r2SCAN+rVV10 gives an Ir adatom on Al(111) (remark: the adatom is metastable, as it's lower once it enters or rearranges the surface) a d_min(adatom–Al) at the lowest-energy adsorption site of 2.30 Å, an elevation above the unadsorbed surface's outermost atom at the energetically lowest site of 1.44 Å and an unsigned Hirshfeld spin moment of the adatom in its ground-state adsorption site of 0.00 μ_B.